First-principles data

* Al4NiLaGe2 (space group R-3m): r²SCAN resistivity × MFP, worst axis 63.4 ×10⁻¹⁶ Ω m²